First-principles data

| Crystal | Symmetry | Functional | Remark | Result |
|---|---|---|---|---|
| SrPdAuGa2 | P4/nmm | r²SCAN | - | shear modulus of elasticity 19.3 GPa; Young's modulus 53.7 GPa; Poisson's ratio 0.39; crystallographic density Dx 8.51 g cm⁻³; bulk modulus 82.1 GPa; universal anisotropy 1.9 |
| Co2Sc3 | P-3m1 | r²SCAN | - | heat of formation -0.08 eV/atom |
| Pt4Fe3Nb2 | C2/m | r²SCAN | - | ρ × λ (worst axis) 20.9 ×10⁻¹⁶ Ω m²; spin polarization of the current -4 % |
| Y4Ag2ZnAl | R-3m | r²SCAN | - | shear modulus of elasticity 30.1 GPa; Young's modulus 78.8 GPa; Poisson's ratio 0.31; crystallographic density Dx 5.82 g cm⁻³; bulk modulus 68.9 GPa; universal anisotropy 0.95 |
| TcMg2Na3O6 | C2/m | r²SCAN | - | 300 K effective density of valence-band states NV 2.8e+20 cm^-3; spacing between the uppermost valence band and the next one of like spin 0.18 eV; energy separation between the spin-up and spin-down valence-band maxima 1.68 eV |
| TiCrLaBaO6 | F-43m | r2SCAN+U | - | occupation n_5p per Ba atom 5.9; occupied Ba 5p band center relative to the valence band maximum -10.76 eV; occupation n_5d per La atom 1.1; occupied La 5d band center relative to the valence band maximum -3.60 eV; occupation n_4f per La atom 0.2; occupied La 4f band center relative to the valence band maximum -2.57 eV |
| NaAuF6 | R-3 | r²SCAN | - | energy above the hull (EAH) 0.0 meV per atom; crystal binding energy relative to isolated atoms 2.85 eV/atom; crystallographic density Dx 4.86 g cm⁻³; DFT+SOC formation energy -1.664 eV/atom |
| NiSrSi | P21/c | r²SCAN | - | abs(CQ) for Ni 8.83 MHz; highest NQR transition frequency for Ni 4.63 MHz; principal EFG component Vzz at the Si site -4.36 ×10²¹ V/m²; electric field gradient asymmetry η at the silicon nucleus 0.77 |
| BiIrTi | F-43m | r²SCAN | - | energy separation ΔE to the next valence band 0.00 eV |
| Pt5RuNi6 | Immm | r²SCAN | - | occupation n_3d per Ni atom 8.7; centroid of the occupied Ni 3d PDOS (EF = 0) -2.08 eV; occupation n_4d per Ru atom 7.3; centroid of the occupied Ru 4d PDOS (EF = 0) -2.85 eV; occupation n_5d per Pt atom 9.0; centroid of the occupied Pt 5d PDOS (EF = 0) -3.70 eV |
| PdCu4Zn15 | P4/mmm | r²SCAN | - | occupation n_4d per Pd atom 9.6; centroid of the occupied Pd 4d PDOS (EF = 0) -3.68 eV; occupation n_3d per Cu atom 9.8; centroid of the occupied Cu 3d PDOS (EF = 0) -3.67 eV; occupation n_3d per Zn atom 10; centroid of the occupied Zn 3d PDOS (EF = 0) -8.02 eV |
| ZnCoFe2 | P4/mmm | r²SCAN | - | σ_abs/V for a small spherical nanoparticle in water at λ = 400–700 nm 16 μm²/μm³; σ_abs/V for a small spherical nanoparticle in water at λ = 700–1350 nm 3.5 μm²/μm³ |
| BaLiKH4 | Cmcm | r²SCAN | - | principal EFG component Vzz at the K site 0.26 ×10²¹ V/m²; electric field gradient asymmetry η at the potassium nucleus 0.74; abs(CQ) for K 0.372 MHz; highest NQR transition frequency for K 0.202 MHz; principal EFG component Vzz at the Li site 0.118 ×10²¹ V/m²; electric field gradient asymmetry η at the lithium nucleus 0.18 |
| Ca4GeSb | P4/mmm | r²SCAN | - | color coordinate L* 62; color coordinate a* -3; yellowness (b*) -4; chroma (C*ab) 5 |
| CaPt2In3 | Pn-3m | r²SCAN | - | compression modulus 84 GPa |
| CrSc6Te2 | P-62m | r²SCAN | - | shear modulus of elasticity 40.9 GPa; Young's modulus 102 GPa; Poisson's ratio 0.24; crystallographic density Dx 4.70 g cm⁻³; bulk modulus 65.8 GPa; universal anisotropy 0.39 |
| Zn4AgPt3Sr2 | P-4m2 | r²SCAN | - | principal EFG component Vzz at the Sr site -1.79 ×10²¹ V/m²; electric field gradient asymmetry η at the strontium nucleus 0.89; abs(CQ) for Sr 13.2 MHz; highest NQR transition frequency for Sr 2.05 MHz; principal EFG component Vzz at the Ag site 11.5 ×10²¹ V/m²; electric field gradient asymmetry η at the silver nucleus 0.00 |
| MoY3O6 | R-3 | r2SCAN+U | - | density of states effective mass for electrons 0.53 m0; effective density of states at the conduction band edge at 300 K 9.6e+18 cm^-3; energy difference from the first conduction band to the next with the same spin 0.15 eV; hole density-of-states effective mass 16 m0; 300 K effective density of valence-band states NV 1.6e+21 cm^-3; spacing between the uppermost valence band and the next one of like spin 0.12 eV |
| α′-Ag3In | Pm-3m | r²SCAN | - | mean Bader effective charge QB of Ag -0.15 e; mean Bader effective charge QB of In 0.44 e |
| Cu2Te2Se5 | C2/m | r2SCAN+rVV10 | - | occupation n_3d per Cu atom 9.7; centroid of the occupied Cu 3d PDOS (EF = 0) -2.38 eV; occupation n_5s per Te atom 1.9; centroid of the occupied Te 5s PDOS (EF = 0) -12.46 eV; occupation n_5p per Te atom 3.4; occupation n_4p per Se atom 4.5 |
| AgMo2O2(PO4)(P2O7) | P21/c | r2SCAN+U | - | shear modulus of elasticity 33.8 GPa; Young's modulus 85.9 GPa; Poisson's ratio 0.27; crystallographic density Dx 3.98 g cm⁻³; bulk modulus 59.3 GPa; universal anisotropy 1.8 |
| BaCoTeO6 | C2 | HSE | - | calculated band gap Eg 3.14 eV |
| Sr2BaO3 | P-3m1 | GW (G₀W₀@r2SCAN) | - | calculated band gap Eg 4.84 eV |
| BaFeRuO6 | P312 | HSE | - | calculated Eg^dir 0.88 eV |
| RbHSO4 | P21/c | HSE | - | calculated band gap Eg 7.42 eV |
| Ho3NSe3 | C2/c | r²SCAN | 4f levels left out | energy above the hull (EAH) 0.0 meV per atom; crystallographic density Dx 7.41 g cm⁻³ |
| PtAg5 | Cm | r²SCAN | - | Drude plasma frequency 6.96 eV; Fermi-surface rms average of vF 10.1 ×10⁵ m/s; bulk resistivity × electron mean free path 10.7 ×10⁻¹⁶ Ω m²; ħω_p,min 6.53 eV; maximum Drude plasma frequency 7.45 eV; product of resistivity and electron mean free path along the most favourable axis 8.60 ×10⁻¹⁶ Ω m² |
| Sc2YTl3Se6 | C2/m | r2SCAN+rVV10 | - | mean Bader effective charge QB of Tl 0.57 e; mean Bader effective charge QB of Y 1.95 e; mean Bader effective charge QB of Sc 1.81 e; mean Bader effective charge QB of Se -1.21 e |
| CuFe4Ti5 | P4/mmm | r²SCAN | - | mean Bader effective charge QB of Ti 1.26 e; mean Bader effective charge QB of Fe -1.29 e; mean Bader effective charge QB of Cu -1.12 e |
| WCaB4 | Pbam | r²SCAN | - | 450 nm reflectance 45 %; 550 nm reflectance 45 %; 633 nm reflectance 45 %; 650 nm reflectance 45 % |
| RuTiRhO6 | P-31c | HSE | - | calculated band gap Eg 0.96 eV |
| SnBa2SbAs | P21/m | r2SCAN+rVV10 | - | mean Bader effective charge QB of Ba 1.30 e; mean Bader effective charge QB of Sn -0.06 e; mean Bader effective charge QB of Sb -1.03 e; mean Bader effective charge QB of As -1.51 e |